First-principles data

According to r²SCAN+rVV10//rev-vdW-DF2, the reaction Ru(tmm)(CO)3* + O* → Ru(tmm)(CO)2* + CO2* on Ru(0001) (tmm: trimethylenemethane) (remark: this method puts whole depositions too far uphill) has a reaction energy (each species adsorbed separately) of 0.66 eV.

At the RPBE//rev-vdW-DF2 level, N(CH3)3* → CH3N(CH2)CH3* + H* on the Al-terminated Al3Ta(110) surface (remark: not checked against measurements) shows a reaction energy (each species adsorbed separately) of 0.43 eV.